Simulation summary

r2SCAN+rVV10 run on Nb2SnInS4 (0001) surface in R-3m finished: work function = 6.13 eV
r2SCAN run on Ag2BiCuAl4O12 in Immm finished: volume = 9.7 Å³/atom
r2SCAN run on LiGeBO4 in I-4 finished: net moment = 0.00 μB/atom
r2SCAN run on MnFeCo2 in Fm-3m finished: computed band gap = 0.00 eV
r2SCAN run on AgPd6Na in P63/mmc (remark: the magnetic order is undecided) finished: net moment = 0.14 μB/atom
r2SCANh run on CaBe2N2 in I4/mcm finished: energy of formation = -1.25 eV/atom
r2SCAN run on AlLiGeSiN4 in Pc finished: volume = 10.2 Å³/atom
r2SCAN+rVV10 run on In2Mg (105) surface in I4/mmm finished: work function = 4.03 eV
r2SCAN run on HfK2GeO5 in P4/nmm finished: energy of formation = -2.50 eV/atom
r2SCAN run on Ru2GdSi (131) surface in Cmcm finished: work function = 4.14 eV
r2SCAN run on Ga4Ir3Ru in Im-3m finished: net moment = 0.00 μB/atom
r2SCAN run on ZnBa2O3 in Imm2 finished: density = 6.08 g/cm³, energy above competing phases = 121 meV/atom, cohesive energy = 4.68 eV/atom
r2SCAN run on La4GeN2 in Cmcm finished: bulk modulus = 77 GPa
r2SCAN run on Y2NS in R-3m finished: energy of formation = -2.10 eV/atom
r2SCAN run on Mo2U2C3 in C2/m finished: largest atomic moment = 1.36 μB, magnetisation = 0.00 T, size of the spin polarisation at Fermi level = 0.00 %, lead of parallel spins over the best other order = -21 meV per magnetic atom
r2SCAN run on VTi2N3 in Immm finished: volume = 9.3 Å³/atom
r2SCAN+rVV10 run on Cs5As3O10 in P212121 finished: volume = 20.9 Å³/atom
r2SCAN+rVV10 run on Sn3Hg4PbLi8Te16 in P-4, Cu(i) center finished: change of the cell's net moment with one Cu atom added = 0.00 μB
r2SCAN run on W2CoGe in P4/nmm finished: energy of formation = 0.15 eV/atom
r2SCAN run on RuNa4P4H2 in P4/mnc (remark: the magnetic order is undecided) finished: largest atomic moment = 0.17 μB, magnetisation = 0.09 T, size of the spin polarisation at Fermi level = 33 %
r2SCAN+rVV10 run on In5Th2Te2 in I4/mmm finished: net moment = 0.00 μB/atom
r2SCAN run on Ga2CoMg (110) surface in I4/mmm finished: surface energy = 0.47 J/m2
r2SCAN run on Zn3Li4S5 (100) surface in P-4m2 finished: surface energy = 0.56 J/m2
HSE06 run on Al2ZnCuGeSi2BN8 in Pc finished: energy of formation = -0.84 eV/atom
r2SCAN+rVV10 run on ZnHg15Ag8GdB7Se32 in P-4 (remark: the magnetic order is undecided) finished: net moment = 0.11 μB/atom
r2SCAN run on Cu2Na4SbP in Amm2 finished: energy of formation = -0.42 eV/atom
r2SCAN run on half-Heusler RuTiSb finished: net moment = 0.29 μB/atom
HSE06 run on chalcopyrite InCuSe2 finished: computed least direct gap = 0.78 eV, computed band gap with spin-orbit coupling = 0.69 eV; vs experiment: band gap 1.04 eV (chalcopyrite), band gap 1.05 eV (chalcopyrite, direct)
r2SCAN+rVV10 run on wurtzite GaAs (10-13) surface in P63mc finished: surface energy = 0.93 J/m2; vs experiment: GaAs (F-43m): surface energy 0.76 J/m² ((110) face, fracture surface energy)
r2SCAN+rVV10 run on Hg4Cs in I4/mmm finished: shear modulus = 5 GPa, Young's modulus = 15 GPa
r2SCAN run on Pb4PtIr3O14 in R-3m, (0001) surface finished: surface energy = 1.22 J/m2
r2SCAN+U+rVV10 run on Ni3H2N8O24 in P21/c finished: energy of formation = -0.56 eV/atom